Simulation summary

LaAlP2O6 [No. 166], at 10 GPa by r2SCAN+D4 -> volume 10.7 Å³ per atom
Ba2AlGaSn2H2 [P3m1], +1.5% uniaxial strain along [0001] by PET-OMAD-S (machine-learned potential) -> volume 23.5 Å³ per atom
Co4Pd3 intermetallic [No. 139] by PET-OMat-S (machine-learned potential) -> volume 12.9 Å³ per atom
La2Cu2PbSn intermetallic [No. 187], biaxially strained by +0.8% in the (0001) plane by LDA -> volume 24.0 Å³ per atom
WPd2Se6 (tungsten palladium selenide) [No. 12] by rVV10 -> volume 21.8 Å³ per atom
PdV2AsTe [No. 11] by PBEsol -> volume 17.5 Å³ per atom
NiIr2Cu21 [P2/m] by PBEsol -> volume 11.6 Å³ per atom
K2ZrTaC6 (potassium zirconium tantalum carbide) [No. 225] by PBEsol -> volume 16.2 Å³ per atom